compound  system  theory  min. Se-O distance (centre to ligand) [Å]  longest centre–ligand distance r_max(Se–O) [Å]  O–Se–O interatomic angle [deg]
gaseous Se(OH)(OiPr)⁻  doublet, anion of: hydroxo(isopropoxo)selenium  ωB97X-D3(BJ)  1.984  2.018  162